Cu$_{2}$CdGeTe$_{2}$Se$_{2}$ in Fmm2
functional: r2SCAN+rVV10 with HSE06 band edges
p-type Fermi-level pinning energy relative to the valence band maximum: -0.15 eV
n-type doping limit (E$_{CBM}$ − E$_{F}$): 0.20 eV